Simulation summary

compound; case; functional; remark; d(Si_attacked–Si_leaving) [Å]; Si(attacked)–H(attacking, from the molecule) distance [Å]; distance between the attacking H of the molecule and the transferred H [Å]; r(leaving Si···transferred H) [Å]
a-SiOₓ (x = 1.5, Si44O66 model); reaction Si-Si + H2 → Si-H + H-Si of one molecule with one Si-Si bond, at one 2.36 Å bond picked for a low transition state, with the attacked Si bonded to 2 O and 2 Si, and the leaving Si to 2 O and 2 Si at angles of 97°, 115° and 117° to the bond, in the product; r2SCAN+rVV10; the glass is a bond-switching model; 3.09; 1.51; 2.07; 1.49